First-principles data

r2SCAN+rVV10 gives CsCdBr3 (space group P63/mmc) a shear modulus of elasticity of 5 GPa and a tensile modulus of 15 GPa. Experiment gives it a shear modulus of 7.7 GPa (hexagonal, G66 component).
r2SCAN+rVV10 gives nitrogen in an interstitial position in tetragonal Bi1 Ga2 P1 (space group I-42d) an Eb of one added N atom of -1.53 eV, a relaxation volume of one N interstitial of 13.7 Å3 and a change in total magnetic moment of the cell on adding one N atom of 1 μ_B.
DFT-HSE06 gives H3AsO3 (space group R3) a calculated lowest direct bandgap of 6.61 eV, a calculated band gap with SOC of 6.36 eV, a volumetric mass density of 2.20 g/cm³ and a ΔE vs. competing phases of 22 meV atom⁻¹.
DFT-r2SCAN predicts that cubic La3 O6 Y1 (space group Ia-3) has a shear modulus of elasticity of 46 GPa and a tensile modulus of 123 GPa.
DFT-r2SCAN predicts that a (2 1 3) slab of tetragonal Al1 Rh1 Ti2 (space group I4/mmm) has a surface energy per unit area of 1.98 J/m².
DFT-r2SCAN predicts that the (100) surface of MnNi15Zn4 (space group P4/mmm) has a surface energy per unit area of 2.20 J/m².
DFT-r2SCAN predicts that a (1 1 -1) slab of monoclinic Se8 V5 (space group C2/m) has an adsorption energy of the undissociated N2 molecule with the r²SCAN meta-GGA of -0.25 eV.
r2SCAN+rVV10 gives wurtsalt ZnZrN2 a volumetric mass density of 6.27 g/cm³, a ΔE vs. competing phases of -53 meV atom⁻¹ and an E_coh per atom of 5.48 eV atom⁻¹.
DFT-HSE06 gives Y2Pt2O7 (space group Fd-3m) a calculated lowest direct bandgap of 3.64 eV.
r2SCAN+rVV10 gives orthorhombic Mo1 Pb7 Sn8 Te16 (space group Fmm2) a total magnetic moment per atom of 0.12 μB/atom.
r2SCAN+U predicts that tetragonal Mo2 O6 W1 (space group P4_2/mnm) has an E_form of -2.10 eV atom⁻¹.
HSE06+D3 predicts that rhombohedral As1 Cu1 Si1 Te1 (space group R3m) (NM calculation) has an E_form of 0.00 eV atom⁻¹.
RPBE predicts that a (0 1 0) slab of monoclinic Ga5 P3 Te3 (space group Pc) (remark: relaxed again to a volume 8% larger than its try's) has an Ead of H using RPBE of 0.21 eV.
r2SCAN+U gives monoclinic Cr4 Fe1 O32 P8 Sn3 (space group Cm) (remark: the magnetic order is undecided) a total magnetic moment per atom of 0.21 μB/atom.
DFT-HSE06 predicts that rhombohedral KNbO3 (space group R3m) has a calculated lowest direct bandgap of 4.63 eV and a calculated band gap with SOC of 3.65 eV.
DFT-PBEsol gives a neutral Ir vacancy in LiPr2Ir2 (space group Immm) (remark: 4f moments left out) a total magnetic moment difference (cell with one vacancy minus perfect cell) of 0.00 μ_B.
DFT-r2SCAN gives a neutral vacancy on the nitrogen sublattice in triclinic N3 Sr1 W1 (space group P1) (N-rich limit) a ΔEf of -0.06 eV.
r2SCAN+rVV10 gives the (110) surface of Gd2Hf2O7 (space group Fd-3m) a surface energy per unit area of 1.67 J/m².
DFT-r2SCAN gives a (0 1 0) slab of orthorhombic In2 Ni1 Y1 (space group Cmcm) an O adsorption energy (r2SCAN) of -1.774 eV.
r2SCAN with spin-orbit coupling predicts that In2TeS2 (space group I41md) has an Eg (r2SCAN+SOC) of 1.95 eV.
DFT-r2SCAN predicts that NdScSb (space group I4/mmm) (remark: 4f moments left out) has a maximum atomic magnetic moment μ_max of 0.53 μ_B, a μ0M of 0.00 T, an abs((N_↑ − N_↓)/(N_↑ + N_↓)) at EF of 0.00 % and an energy by which FM order is favored over the best competing order of -9 meV per magnetic atom.
RPBE predicts that the (001) surface of Ti2AlSb3 (space group P-4m2) has an Ead of Cl using RPBE of -0.396 eV.
DFT-r2SCAN gives tetragonal Ge3 V5 (space group I4/mcm) (NM calculation) a K0 of 190 GPa.
DFT-r2SCAN predicts that orthorhombic Mg1 O5 Zn4 (space group Cmc2_1) has an E_form of -1.88 eV atom⁻¹.